Task: estimate the r2SCAN meta-GGA result for MoSi2 (space group I4/mmm) (C11b structure, in compression along [001], other stresses relaxed).
Answer: distance between the Mo-Si neighbours that the load stretches most (at 10% compressive strain) 2.587 Å, distance between the Mo-Si neighbours that the load stretches most (at 12% compressive strain) 2.589 Å, distance between the Mo-Si neighbours that the load stretches most (at 14% compressive strain) 2.594 Å and distance between the Mo-Si neighbours that the load stretches most (at 16% compressive strain) 2.603 Å